Computed values

Within r2SCAN+rVV10, octafluorocyclobutane adsorbed on α-cristobalite SiO2(101) with 4.9 Si-CH3 per nm² (molecular adsorption, coverage 0.61 nm⁻²) is found to have a nearest nonbonded approach of adsorbate F to surface H of 2.54 Å.

A C atom (bonded to H, 2 C and Zr; one of 5 alike) of intact adsorbed ZrCp(NMe2)3 on amorphous HfO2 surface at a coverage of 6.7 OH per nm² (areal coverage of 0.84 per square nanometer) was studied in HSE06 ΔSCF on r2SCAN+rVV10 geometries (remark: its lab check passed, but had no case like this; one small patch, and a learned potential made the glass; a bond of the surface opens), where its C 1s BE (vs. E_vac of the adsorbate-free surface, one-point calibration to experiment) equals 289.47 eV.

Within DFT (r2SCAN), tungsten-doped R3m InGaZnO4 with a dopant concentration of 3.1×10²¹ cm⁻³ (25% of the gallium sites) (crystalline, Ga and Zn in distinct layers, ordered neutral dopants, lattice constants fixed at pristine r2SCAN values, dopant site symmetry m, SOC neglected) (remark: not checked against measurements; another form is close in energy, and other methods may prefer it; its carriers are neither clearly free nor bound) is found to have a mean energy of the third-lowest majority-spin W d level in the conduction band (above the valence band edge) of 3.74 eV, a bottom of the third-lowest majority-spin W d level in the conduction band (above the valence band edge) of 3.18 eV, a top of the third-lowest majority-spin W d level in the conduction band (above the valence band edge) of 4.10 eV, a filling of the third-lowest majority-spin W d level in the conduction band of 1.0 % and a share on W of the third-lowest majority-spin W d level in the conduction band of 59 %.

erbium-doped TiO2 anatase (2 Er in place of titanium and 1 vacant oxygen site in 8 formula units) (relaxed to zero stress, lowest-energy configuration sampled, SG P1, axes as in ideal anatase, a ≤ b) was studied in DFT-LDA (remark: the same calculation in PBEsol on the r2SCAN+rVV10 structure missed its lab check; the anatase cell is probably only metastable; the anatase cell is partly reconstructed), where its optical dielectric constant ε_opt (E ∥ a) equals 5.33, its ε_∞ (E ∥ b) equals 5.20 and its c-axis electronic dielectric constant equals 5.39.

Pyridine adsorbed on non-crystalline RuO2 skin on Ru(0001) carrying 3.8 OH groups per nm² (native oxide of ruthenium, modelled) (1.57 nm² supercell) was studied in transition-state theory on optB88-vdW//r2SCAN+rVV10 (remark: not checked against measurements; includes a rearrangement of the surface; its electronic state is in doubt; one patch of a glass that a learned potential made), where its Arrhenius activation energy of molecular desorption at 250 °C equals 1.37 eV, its base-10 logarithm of the rate constant for desorption of the intact molecule in s⁻¹ at 150 °C equals 1.0, its base-10 logarithm of the rate constant for desorption of the intact molecule in s⁻¹ at 250 °C equals 4.2, its base-10 logarithm of the rate constant for desorption of the intact molecule in s⁻¹ at 350 °C equals 6.3 and its base-10 logarithm of the rate constant for desorption of the intact molecule in s⁻¹ at 450 °C equals 7.7.

the (116)[1-10] symmetric tilt grain boundary in C11b MoSi2 was studied in RPBE (remark: not checked against measurements), where its interfacial work of separation equals 3.43 J/m^2.

Within DFT-LDA, perovskite (SrTiO3)_4 containing 1 Sr-site La and 1 Ti-site Al (lowest arrangement found, (001) film clamped to the lattice of SrVO3, space group P2, pseudocubic axes a ≤ b, single domain at 0 K and fixed strain) (remark: the same calculation in r2SCAN+rVV10 missed its lab check; for one orientation of the dopants; omits the quantum motion that keeps real SrTiO3 non-polar) is found to have a large-signal ε_r (E ⊥ film plane, ±1 MV/cm) of 59.6, an electric-field-induced polarisation at 1 MV/cm along the stiffer of the two film-normal directions of 5.15 μC cm⁻² and an electrostatic energy density stored at 1 MV/cm in the dielectrically stiffer direction along the film normal of 2.53 J/cm³.

Within LAK with a full core hole on r2SCAN geometries, an O atom (neighbours Zn at 1.95 Å (which has 4 O), Zn at 1.98 Å (4 O), Zn at 1.99 Å (3 O), Zn at 2.00 Å (4 O); 2.34 Å from the defect) at an O vacancy (charge 0; the missing O was bonded to 1 In and 3 Zn; nearest metals In at 1.5 Å, Zn at 1.8 Å, Zn at 1.9 Å, Zn at 2.6 Å and Zn at 3.0 Å) in non-crystalline In–Ga–Zn oxide with [In]:[Ga]:[Zn] = 5:1:6 (broadened by 1 eV, energy scale aligned to the experimental peak of ZnO) (remark: not checked against measurements; a learned potential made the glass) is found to have an O K-edge absorption intensity at the top of peak 1 of 2 (as a cross section) of 1.16 Mb and an O K-edge XAS intensity at the top of peak 2 of 2 (as a cross section) of 0.42 Mb.

the RhSi(201) surface in Pnma (outer planes as cut: Rh/Rh/Si/Si at depths of 0.0/0.2/0.3/1.2 Å, axes: 5.6 × 3.1 × 6.4 Å) was studied in r2SCAN+rVV10//rev-vdW-DF2 (remark: not checked against measurements), where its surface energy (at mid-range chemical potentials) equals 2.96 J/m^2.

Within DFT (PBEsol), wurtzite AlN doped with 33.3% Ga on the cation sites (fully relaxed Al32Ga16N48 supercell, one special quasi-random structure) (remark: the same calculation in HSE06 missed its lab check) is found to have a calculated energy gap (counting any defect levels) of 3.29 eV.

Within LC-ωPBE-D3(BJ)/SMD//B3LYP-D4, the aqueous cleavage of the Si-O bond of Si(OH)3-OGe(OH)3 (a cluster model of SiGe's oxide) by water (helped by H3PO4) (with 3 extra explicit water molecules and 1 M etchant, via an associative route) (remark: this method missed its lab check; the change with temperature is unreliable) is found to have a common logarithm of the transition-state theory (TST) rate per bond per second in 1 molar etchant at 80 °C of -0.4 and a common logarithm of the transition-state theory (TST) rate per bond per second in 1 molar etchant at 160 °C of -0.2.

The band of the twist of CH2 bonded to C and N (3 modes per cell) at the reacting site after the step N-H* + Hf(NEtMe)4 → N-Hf(NEtMe)3* + HNEtMe on β-Si3N4(0001) with 6.0 NH2 and 6.0 NH per nm² (1.5 nm² cell) was studied in rev-vdW-DF2 (remark: not checked against measurements; the product may have lower forms), where its out-of-plane IR intensity per cell equals 2.7 km/mol.

one adsorbed Cu atom at an A-type step (square microfacet) of Cu(111) with an alternating Cu–Sb step edge was studied in transition-state theory on PBEsol with r2SCAN+rVV10's prefactor (remark: the same calculation in r2SCAN+rVV10 missed its lab check on barriers; the adatom is metastable, as it's lower once it enters or rearranges the surface; the added element's arrangement is assumed), where its rate constant k(25 °C) per path for hops along the step's lower edge equals 1.9e+08 s⁻¹, its rate constant k(100 °C) per path for hops along the step's lower edge equals 1.3e+09 s⁻¹, its rate constant k(250 °C) per path for hops along the step's lower edge equals 1.2e+10 s⁻¹ and its rate constant k(400 °C) per path for hops along the step's lower edge equals 4.3e+10 s⁻¹.

monoclinic P21/c Hf0.5Zr0.5O2 with 12.5% cation-site Y doping and 3.12% of O sites vacant for charge compensation (fully relaxed Hf14Zr14Y4O62 supercell, one special quasi-random structure) was studied in DFT-LDA, where its average low-frequency dielectric constant at constant strain equals 18.0, its lowest principal static κ at fixed strain equals 15.6, its middle principal static relative permittivity at fixed strain equals 18.4 and its highest principal component of the static clamped-strain permittivity equals 20.1.

A free-standing (111) slab, 1.1 nm thick, of Rh in Fm-3m (5 layers of atoms, upper face decorated with ordered chlorine adatoms (8 nm⁻²), J ∥ [10-1], T = 300 K) was studied in RPBE on rescaled r2SCAN geometries (remark: not checked against measurements; the adsorbed atoms are so close that they probably repel and overlap), where its ballistic conductance per unit width G/W equals 21.4 G₀/nm, its Sharvin conductance per unit area equals 1.49 ×10¹⁵ S/m², its ballistic conductance per unit area relative to bulk equals 0.660 and its ratio of electrical conductivity to that of the bulk for a common constant relaxation time equals 0.439.

A surface Ru atom (bonded to 6 Al and 4 Ru, and to O of the adsorbate; 0.1 Å above the adsorbate-free surface's top heavy atom; one of 2 alike) beside reacted W(CO)6 (split into C4O4W (on Al and Ru) and 2 × CO (on Ru)) on bare RuAl(110) (coverage 1.00 per nm²) was studied in r2SCAN+rVV10 (remark: other products may be lower), where its minimum Ru–Al bond length equals 2.54 Å, its maximum Ru–Al bond length equals 2.65 Å, its length of the shortest ruthenium–ruthenium bond equals 2.91 Å, its upper end of the Ru–Ru bond-length range equals 3.11 Å and its d(Ru–O_ads) equals 2.27 Å.

An In atom (bonded to 6 O; 3.53 Å from the defect) at interstitial H (charge +1; as a hydroxyl; nearest metals Zn at 2.4 Å, In at 2.4 Å, In at 2.7 Å, In at 2.8 Å and In at 3.0 Å) in amorphous In-Ga-Zn oxide (In:Ga:Zn = 4:2:3) was studied in DFT (r2SCAN) (remark: such values missed their lab check, which had only other elements; a learned potential made the glass), where its indium-115 quadrupolar coupling C_Q equals -173 MHz and its electric-field-gradient (EFG) asymmetry η equals 0.64.

Within LC-ωPBE-D3(BJ)/SMD//B3LYP-D4, the aqueous cleavage of the Si-Br bond of SiH(SiH3)2-Br (a cluster model of silicon after a halogen's etch) by HF (3 further explicit waters, etchant at 1 mol/L, direct path with no adduct) (remark: this method missed its lab check; the change with temperature is unreliable; rough, as its top isn't a saddle) is found to have a common logarithm of the transition-state theory (TST) rate per bond per second in 1 molar etchant at 80 °C of 6.9.

single Co atom on suspended single-layer 1H-MoTe2 with one V_Te in the top face (transition-state structure for through-plane migration across the sheet) was studied in r2SCAN+rVV10, where its out-of-plane position relative to the sheet centre plane equals -2.89 Å, its QTAIM charge of Co equals 0.40 e, its m_Hirshfeld(Co) equals 1.86 μ_B, its spin moment of the whole cell (N↑ − N↓) equals 3 μ_B, its minimum Co–Te distance equals 2.43 Å and its energy penalty for distorting the sheet equals 0.36 eV.

Within hybrid DFT (HSE06), an O vacancy near the interface between amorphous Al2O3 and bixbyite In2O3(001), Al2O3 on top (1.9 Å into the amorphous Al2O3 from interface 1, at a site bonded to 3 Al, Fermi level at the VBM of bixbyite In2O3, against O2 molecules) (remark: one site in one model; includes a wider rearrangement of the stack; not converged with the cell's size; a lower structure may be missing; not checked against measurements) is found to have a ΔH_f (q = +2) of -2.84 eV.

the gas-phase reaction Si(OMe)3(Me-amd) → Si(OMe)2(Me-amd) + OMe (Me-amd: N,N'-dimethylacetamidinato) was studied in PBE0-D3(BJ), where its initial-state Si-O bond length for the ligand that is lost equals 1.638 Å, its cumulative Wiberg-Mayer bond order of the leaving ligand to the remaining fragment equals 0.74, its relaxed force constant of the bond that breaks equals 457 N/m, its q_Bader(leaving ligand) in the reactant equals -0.82 e and its electronic dissociation energy to unrelaxed fragments equals 519 kJ mol⁻¹.

Within DFT (r2SCAN), a regular Ga-O bond near the interface of amorphous HfO2 on amorphous InGa3Zn2O8 (1.6 Å into the amorphous InGa3Zn2O8 from interface 2, total charge 0, reaction: among the atoms of Ga-O + H2, a step that breaks Ga-O, In-O, In-O, Hf-O, Hf-H and H-H and forms In-H, O-Hf and O-H) (remark: one path at one site in one model; the reactants have a lower arrangement; not checked against measurements) is found to have an E_IS relative to neutral site + H2(g) of 0.85 eV.

The initial uptake of tricarbonyl(trimethylenemethane)ruthenium after the inhibitor (dimethylamino)trimethylsilane (100 Pa; a layer with a one-molecule gap in each cell wherever it stays) on bare Ru(0001) versus α-cristobalite SiO2(101) with 4.9 Cl per nm² (precursor at 10 Pa) was studied in transition-state theory on optB88-vdW//r2SCAN+rVV10 (no better than guessing on published processes) (remark: r2SCAN+rVV10 missed its lab check on sticking probabilities; first steps on ideal surfaces, not a film's selectivity; this approach missed its lab check on selectivity; uptake on Ru(0001) may be too high), where its log10 of the uptake rate on Ru(0001) over that on chlorinated cristobalite (150 °C) equals 17.6, its log10 of the uptake rate on Ru(0001) over that on chlorinated cristobalite (250 °C) equals 14.8 and its log10 of the uptake rate on Ru(0001) over that on chlorinated cristobalite (350 °C) equals 12.9.

Within hybrid DFT (HSE06), Zr3Cu2Zn in Fd-3m (r2SCAN-optimized geometry) is found to have a Sharvin conductance per unit area through the (001) plane of 0.413 ×10¹⁵ S/m², a Sharvin conductance per unit area through the (110) plane of 0.412 ×10¹⁵ S/m² and a Sharvin conductance per unit area through the (111) plane of 0.414 ×10¹⁵ S/m².

A Ga atom (neighbours O at 1.83, 1.85 and 1.90 Å; nearest metal Ga at 3.12 Å; 1.83 Å from the defect) with the most spin in its sphere at an O vacancy (charge +1; the missing O was bonded to 1 Ga and 3 Zn; nearest metals Ga at 1.8 Å, Zn at 2.1 Å, Zn at 2.9 Å, Zn at 3.1 Å and Ga at 3.3 Å) in amorphous InGaZnO4 quenched at 3 K/ps was studied in HSE06 on r2SCAN geometries (remark: a learned potential made the glass; it may ionize in a larger cell; this form is never the stable one in HSE06), where its spin-up minus spin-down s-electron count in the atomic PAW sphere equals 0.120 electrons, its p component of the local spin magnetization in the PAW sphere equals 0.118 electrons and its net spin of d character in the atom's projector augmented-wave sphere equals 0.004 electrons.

Within RPBE, a single Cu adatom on one layer of pseudomorphic Ru on Ir(111) (remark: the same calculation in r2SCAN+rVV10 missed its lab check on metal adatoms; the added element's arrangement is assumed) is found to have an adsorption energy relative to the free atom (negative = bound) of -2.888 eV.

the gas-phase reaction Al(C2H5)2Cl → Al(C2H5)(CH2)Cl + CH3 was studied in r2SCAN+rVV10//PBE0-D3(BJ) (remark: not checked against measurements), where its reaction enthalpy at 298 K equals 313.7 kJ mol⁻¹.

Within B2GP-PLYP-D3(BJ)//ωB97X-D3(BJ), gaseous Zr(OEt) (name: ethoxozirconium) (remark: not checked against measurements; spin-contaminated) is found to have a first vertical ionization energy of 5.87 eV, an ionization energy (adiabatic) of 5.82 eV, a vertical EA of 0.09 eV, an adiabatic electron affinity of 0.22 eV and an anion VDE of 0.37 eV.

The solute Sn on the (110) surface of Mo in Im-3m (unreconstructed, with the step along [1-11], on the vicinal (5 4 -1) surface with terraces 11.5 Å wide, one Sn per 8.1 Å of step, with Sn in place of a top-layer Mo atom at the step's foot) was studied in DFT (PBEsol), where its z − z(unrelaxed step edge) equals -1.68 Å, its in-plane offset Δx from the unrelaxed step edge in the step-down direction equals 1.61 Å and its minimum Sn-Mo distance equals 2.73 Å.

A free-standing (111) slab, 1.23 nm thick, of CoSi2 in Fm-3m (12 atomic planes, both surfaces ending in Si 0.77 Å above the adjacent Co plane as cut, ordered N overlayer adsorbed on the upper surface at a coverage of 8.2 atoms nm⁻²) was studied in RPBE on rescaled r2SCAN geometries, where its DOS(E_F) normalised by the number of atoms in the conductor equals 0.501 states/(eV atom).

Within HSE06 on r2SCAN+rVV10 geometries, an antiparallel bilayer of CdI2-type CaCl2 on InSe in AbbA BaC stacking (site letters run upward, cations lowercase and anions uppercase, layers constrained to equal in-plane lattice constants) (remark: not checked against measurements) is found to have a vacuum-aligned VBM (upper-side vacuum as zero, at 0.22 of the Γ-to-K path) of -6.413 eV, a VBM weight on layer 1 from the bottom of 98 %, a VBM weight on layer 2 from the bottom of 2 %, a conduction band minimum at Γ relative to the top vacuum level of -4.072 eV, a proportion of the conduction-band-edge state localised in layer 1 from the bottom of 98 % and a proportion of the conduction-band-edge state localised in layer 2 from the bottom of 2 %.

Within r2SCAN+rVV10, the reaction NH3(g) + H* → NH2* + H2(g) (exchange with a surface group; the two bonds swap partners) at a surface Si atom on H-covered 4H-SiC(0001) (0.98 nm² cell) is found to have a TS distance between the N and Si atoms that become bonded of 1.84 Å, a transition-state interatomic distance of the H–H bond made in the reaction of 1.13 Å, a d(N–H) at the TS (bond cleaved) of 1.17 Å, a d(Si–H) at the TS (bond cleaved) of 2.46 Å and a lower bound on the TS imaginary frequency of 706 cm⁻¹.